Simulation summary

crystal; symmetry; functional; remark; B/G; speed of longitudinal sound waves [km s⁻¹]; shear wave velocity [km s⁻¹]; mean acoustic wave velocity [km s⁻¹]; Debye temperature (ΘD) [K]; lower limit of lattice thermal conductivity [W m-1 K-1]
monoclinic Nd(NO3)(SO4)·3H2O; P21/m; r2SCAN+rVV10; -; 2.03; 4.66; 2.54; 2.83; 392; 1.2
hexagonal AlIr3Ca2; P63/mmc; DFT (r2SCAN); metallic, and in good metals electrons carry most of the heat; 3.01; 4.33; 2.08; 2.34; 267; 0.69
tetragonal InCuGeS4; I-4; DFT (r2SCAN); -; 1.94; 4.29; 2.37; 2.64; 279; 0.63
orthorhombic CrFeO2F2; Pmm2; r2SCAN+U+rVV10; -; 1.48; 5.82; 3.47; 3.84; 516; 1.4